Calculated properties

With GGA-PBE, we obtain for CoHf(BO3)2 (space group No. 148) a cell volume per atom of 10.1 Å^3/atom.

Calculations on yttrium tin chloride (Y2SnCl2) (space group No. 164) with r²SCAN+rVV10 yield a cell volume per atom of 27.9 Å^3/atom.